Calculated properties

TiBr2Cl in Ama2; DFT (LDA); density of states within about 0.4 eV of the Fermi level 1.234 states/eV per atom; largest spin moment on one atom 0.000 μB
TiTaCo2Al2Ni2 in Cm; DFT-PBEsol; density of states within about 0.4 eV of the Fermi level 0.673 states/eV per atom
BaSr2Mg in C2/m; SCAN+rVV10; density of states within about 0.4 eV of the Fermi level 1.095 states/eV per atom
LaZnAl in P4/nmm; DFT-PBEsol; density of states within about 0.4 eV of the Fermi level 0.849 states/eV per atom
Zr3IrRhNiAl3 in P3, point defect Al_Zr^×, 27-atom cell; DFT-HSE06; density of states within about 0.4 eV of the Fermi level 0.419 states/eV per atom
YFePd6 in P4/mmm, point defect V_Y^×, 32-atom cell; DFT-r2SCAN; density of states within about 0.4 eV of the Fermi level 0.732 states/eV per atom; spin polarisation near the Fermi level -26.50 %; net spin moment of the cell 18.61 μB; largest spin moment on one atom 3.647 μB
CoPd9Cu2 in P4/mmm, neutral Pd-on-Cu antisite, 48-atom cell; N12 (remark: not the ground state); density of states within about 0.4 eV of the Fermi level 1.238 states/eV per atom; spin polarisation near the Fermi level -26.78 %; largest spin moment on one atom 1.962 μB
Y5InSe4 in I4/m; r2SCAN-L; density of states within about 0.4 eV of the Fermi level 0.364 states/eV per atom
hcp metallic silver, point defect Li_Ag, 4.17% Li; DFT-PBEsol (remark: doubtful); density of states within about 0.4 eV of the Fermi level 0.241 states/eV per atom
Hf2Ti2VN5 in R-3m, point defect v_N^× (next to 3 Ti and 3 V), 40-atom cell; DFT-HSE06; density of states within about 0.4 eV of the Fermi level 0.333 states/eV per atom
PtAu2Zn in P4mm; DFT-r2SCAN; density of states within about 0.4 eV of the Fermi level 0.290 states/eV per atom
Sc4RuInGa2 in R-3m, point defect Zr_Sc (14-fold site), 1 in 16; WC; density of states within about 0.4 eV of the Fermi level 0.506 states/eV per atom